{"compound": "Hf2N3Sc2", "space_group": "C2/m", "system": "(110) surface, thickness t = 9.1 Å", "method": "r2SCAN meta-GGA", "specific surface energy [J/m²]": 2.48}